{"formula": "unmodified β-Ga2O3(010) surface", "case": "ligand transfer O* + MoF6 → O-MoF5* + F*, which hands F to a top Ga atom (originally bonded to 3 O), cell area 1.37 nm²", "xc": "RPBE//r²SCAN+rVV10", "remark": "not checked against measurements; the surface is metastable, as it has a lower form", "ΔETS (relative to the separated reactants) [eV]": -0.33, "backward reaction barrier [eV]": 0.39}
{"formula": "gas-phase ligand exchange between RhCl3 and BH3 to form RhHCl2 and BH2Cl", "xc": "CCSD(T)//ωB97X-D3(BJ)", "remark": "not checked against measurements; a ground state's spin is unsure; part of the path wasn't followed, so the barrier may be higher; its basis overbinds saddles with such heavy atoms, so the barrier is probably too low", "transition-state enthalpy at 298 K (relative to the separated reactants, triplet path) [kJ/mol]": -60.6}
{"formula": "the gas-phase dissociative ionization e⁻ + Fe(OH)2 → Fe(OH)⁺ + OH + 2 e⁻", "xc": "CCSD(T)//ωB97X-D3(BJ)", "remark": "not checked against measurements", "thermochemical onset at 0 K [eV]": 12.29}
{"formula": "cation-deficient wurtzite GaN with 4.17% of cation sites vacant to compensate O on 12.5% of anion sites", "case": "σ = 0, Ga46N42O6 supercell", "xc": "DFT-PBEsol", "remark": "the same calculation in r2SCAN+rVV10 missed its lab check", "high-frequency relative permittivity ε∞ perpendicular to c": 5.54, "ε∞,∥": 5.73}
{"formula": "gas-phase DI channel e⁻ + ZrF(OH)3 → 2e⁻ + Zr(OH)3⁺ + F", "xc": "r²SCAN-D4//ωB97X-D3(BJ)", "remark": "not checked against measurements", "thermochemical onset at 0 K [eV]": 12.99}
{"formula": "interstitial O in non-crystalline InGaZnO4", "case": "site of a peroxide dumbbell at defect charge 0, one O lying 1.88 Å from Ga and 1.98 Å from Zn, its partner 2.02 Å from Zn and 2.45 Å from In", "xc": "DD-PBE0", "remark": "a learned potential made the glass; not checked against measurements, and a related check on crystals missed; one site in one model; includes a lasting rearrangement of the glass", "(0/−2) transition level below the conduction band [eV]": 1.59, "(0/−2) transition level above the valence band [eV]": 1.93}
{"formula": "the gas-phase reaction Be(NEtMe)2 → Be(NHMe)(NEtMe) + C2H4", "xc": "ωB97M-V//PBE0-D3(BJ)", "remark": "not checked against measurements", "single-step barrier height in enthalpy at 298 K [kJ/mol]": 294.2, "activation Gibbs energy ΔG‡ at 298 K and 1 bar for a single step [kJ/mol]": 291, "activation Gibbs energy ΔG‡ at 500 K and 1 bar for a single step [kJ/mol]": 289, "activation Gibbs energy ΔG‡ at 700 K and 1 bar for a single step [kJ/mol]": 288}
{"formula": "reaction RuO(dmbd)* → RuO* + dmbd* on Ru(0001)", "case": "dmbd: 2,3-dimethylbutadiene", "xc": "rev-vdW-DF2", "remark": "this method missed its lab check; the barrier may be too low, as DFT didn't follow the whole path; DFT didn't follow the whole path; an earlier saddle may be higher", "transition-state energy relative to the adsorbed reactant [eV]": 0.77}
{"formula": "supported Co_2 cluster on a graphene sheet", "case": "no chemical reaction with the support", "xc": "r²SCAN+rVV10", "remark": "this method missed its lab check", "energy of the heaped or upright form less the flat-lying form [eV]": -0.55}
{"formula": "coherent rutile TiO2/SnO2 multilayer with periodic (110) stacking", "case": "layers 1 and 1 cation planes thick, respectively, unstressed cell, space group Pm", "xc": "r²SCAN+rVV10", "remark": "not checked against measurements", "relative contribution of O orbitals to the VB edge": 0.99, "fractional contribution of titanium to the conduction band edge": 0.63, "fractional contribution of tin to the conduction band edge": 0.21, "fractional contribution of oxygen to the conduction band edge": 0.17}
{"formula": "alpha-antimony(III) telluride", "case": "interstitial Cr atom", "xc": "DD-RSH-CAM", "remark": "a lower state may be missing; a further charge may be stable; this method missed its lab check", "minimum stable charge state [e]": 0.00}
{"formula": "Ge (germanium)", "case": "Fe at a substitutional site, net spin moment: 2 μB for charge 0, 3 μB for charge -1, metastable defect configuration for charge -1", "xc": "HISS", "remark": "the spin is unsure; may be a broken-symmetry spin state; such values missed their lab check", "Franck–Condon relaxation energy in charge state 0 after a vertical transition from charge state -1 [eV]": 0.05, "mean number of phonons emitted (Huang–Rhys factor) on relaxing in charge state 0 from the charge -1 geometry": 4.3, "effective phonon energy at charge 0, 0/-1 configuration coordinate [meV]": 11, "Franck–Condon relaxation energy in charge state -1 after a vertical transition from charge state 0 [eV]": 0.06, "mean number of phonons emitted (Huang–Rhys factor) on relaxing in charge state -1 from the charge 0 geometry": 4.9, "effective phonon energy at charge -1, 0/-1 configuration coordinate [meV]": 12}
{"formula": "He + Sb system (two neutral atoms in free space)", "case": "lowest-energy electronic solution found, vs. two non-interacting atoms", "xc": "scalar-relativistic r²SCAN", "remark": "not checked against measurements", "interatomic potential at 1.4 Å [eV]": 5.146, "interatomic potential at 1.5 Å [eV]": 3.870, "interatomic potential at 1.6 Å [eV]": 3.062, "interatomic potential at 1.8 Å [eV]": 2.219, "interatomic potential at 2 Å [eV]": 1.424, "interatomic potential at 2.2 Å [eV]": 0.827}
{"formula": "gaseous TiClI", "case": "name: chloroiodotitanium", "xc": "CCSD(T)//ωB97X-D3(BJ)", "remark": "not checked against measurements; a ground state's spin is unsure", "EA_adiab [eV]": 1.34}
{"formula": "loss of one F atom from adsorbed Al(CH3)2F to the surface, forming Al(CH3)2* and F*, on Al-terminated RuAl(100)", "xc": "rev-vdW-DF2", "remark": "this method missed its lab check", "transition-state energy relative to the adsorbed reactant [eV]": 1.01, "energy of the activated complex relative to the reactant in the gas phase [eV]": -0.90}
{"formula": "aqueous equilibrium HI ⇌ I⁻ + H⁺", "xc": "r²SCAN-D4/SMD//B3LYP-D4 with 12 explicit outer waters", "remark": "the method's mean absolute error on like measurements is 2.0 log units; a species often fell apart among outer waters", "acid dissociation exponent at 25 °C": -15.0}
{"formula": "bare Cu(111)", "case": "surface Cu atom (bonded to 9 Cu, and to 2 C of the adsorbate; 0.1 Å above the adsorbate-free surface's top heavy atom) beside the adsorbed product of the step RuCp2 → Ru(C5H5)* + C5H5*, coverage 1.14 per nm²", "xc": "r²SCAN+rVV10", "remark": "the product may have lower forms", "shortest Cu–Cu bond length [Å]": 2.50, "d_max(Cu–Cu) [Å]": 2.62, "smallest r(Cu–C) to the adsorbed species [Å]": 2.30, "longest surface–adsorbate Cu–C bond [Å]": 2.36}
{"formula": "O_i in a-In-Ga-O (In:Ga = 1:1)", "case": "at a site where it rests at charge 0 as a peroxide ion, with O bonded to Ga at 1.95 Å, and O bonded to Ga at 1.92 Å, Ga at 1.96 Å, Fermi level at the conduction band minimum, against ½O2", "xc": "DFT-HSE06", "remark": "a learned potential made the glass; not checked against measurements, and a related check on crystals missed; a single hole may be bound too weakly; one site in one model", "formation energy in charge state -1 [eV]": 0.10}
{"formula": "(101)-oriented α-cristobalite SiO2 with a single-silanol surface concentration of 4.9 × 10¹⁴ cm⁻²", "case": "O atom (in C6H15HfO3; bonded to C and Hf; one of 2 alike) of the adsorbed product of the step O-Hf(OiPr)3* + H2O → O-Hf(OH)(OiPr)2* + iPrOH (earlier: Hf(OiPr)4 monomer binds at O-H and loses OiPr as iPrOH), surface coverage 0.61 nm⁻²", "xc": "r²SCAN on r²SCAN+rVV10 geometries", "remark": "the product may have lower forms", "O Bader charge (ground state) [e]": -1.21, "q_Bader(O) with the core hole (hole charge included) [e]": -0.70, "number of electrons gained by the adsorbate on core-hole formation from Bader analysis, which overestimates the charge transfer": 0.14, "range (max − min) of O 1s shifts over like atoms in the initial-state approximation [eV]": 0.12}
{"formula": "polar o-phase (Pca21) HfO2 (010) film with 4 layers of metal ions and vacuum on both sides", "case": "polar c axis, bare surfaces", "xc": "r²SCAN+rVV10", "remark": "not checked against measurements; it may have no barrier to the lower form; only metastable", "⟨M–O⟩ bond length of 2-coordinated surface O atoms [Å]": 1.98, "mean Bader charge qB of μ_2-O at the surface [e]": -1.23, "⟨M–O⟩ bond length of 4-coordinated surface O atoms [Å]": 2.21, "mean Bader charge qB of μ_4-O at the surface [e]": -1.36}
{"formula": "clean TiN(100)", "case": "Ru atom (bonded to 7 C) of intact adsorbed tricarbonyl(1,3-cyclohexadiene)ruthenium, surface coverage 0.86 nm⁻²", "xc": "r²SCAN on r²SCAN+rVV10 geometries", "Ru Bader charge (ground state) [e]": 0.71, "q_Bader(Ru) with the core hole (hole charge included) [e]": 0.32, "number of electrons gained by the adsorbate on core-hole formation from Bader analysis, which overestimates the charge transfer": 0.77}
{"formula": "amorphous Al2O3 surface with an OH density of 7.2 nm⁻²", "case": "reaction MoCl5 → MoCl4* + Cl* at a full inhibitor layer of benzotriazole (bound by benzotriazole + OH* → C6H4N3* + H2O; 3.6 per nm²), less one molecule per cell,, supercell area of 1.11 nm²", "xc": "r²SCAN+rVV10", "remark": "an unconfirmed saddle; one patch of a glass that a learned potential made; the slab has a lower form", "transition-state Mo–O distance (reacting atoms) [Å]": 1.99, "transition-state Cl–Al distance (reacting atoms) [Å]": 2.45, "transition-state Mo–Cl distance (reacting atoms) [Å]": 2.55, "transition-state O–Al distance (reacting atoms) [Å]": 2.10}
{"formula": "amorphous In-Ga oxide (In:Ga = 3:1)", "case": "O vacancy (charge +1; the missing O was bonded to 2 In and 1 Ga; nearest metals Ga at 2.0 Å, In at 2.3 Å, In at 2.4 Å, Ga at 2.9 Å and In at 3.5 Å)", "xc": "HSE06 on r²SCAN geometries", "remark": "not checked against measurements; a learned potential made the glass; it may ionize in a larger cell; this form is never the stable one in HSE06", "In, Ga and H hyperfine-induced ESR width (SD of the full spectrum about its centre) [mT]": 87.3, "standard deviation of the full EPR spectrum due to In, Ga and H hyperfine splittings excluding the largest-contributing nucleus [mT]": 67.8, "participation ratio P of the spin distribution (~180-atom cell, whole cell = 1)": 0.081}
{"formula": "amorphous indium gallium zinc oxide with an atomic ratio of In:Ga:Zn = 5:1:3", "case": "24 Zn atoms, defect-free, melt-quenched sample 2", "xc": "DFT-r2SCAN", "remark": "such values missed their lab check; a learned potential made the glass", "overall mean magnitude of the ⁶⁷Zn NMR quadrupolar coupling C_Q [MHz]": 21.2, "mean abs(C_Q) of ⁶⁷Zn (17 sites, Zn–O CN = 4) [MHz]": 23.9, "mean abs(C_Q) of ⁶⁷Zn (7 sites, Zn–O CN = 5) [MHz]": 14.8}